Simulation summary

Formula  Case  Theory  Remark  Ru 3d5/2 BE (vs. EF, one-point calibration to experiment) [eV]  EB(Ru 3d5/2) − EB(substrate Ru 3d5/2) [eV]
Ru(0001), with a quarter layer of O in hcp hollows (2×2)  surface Ru atom (bonded to 9 Ru, and to F of the adsorbate; 1.2 Å below the adsorbate-free surface's top heavy atom; one of 2 alike) beside reacted XeF2 (split into Xe (on Ru) and 2 × F (on Ru)), coverage 0.99 per nm²  RPBE ΔSCF on r2SCAN+rVV10 geometries  its lab check passed, but had no case like this; other products may be lower  280.06  0.06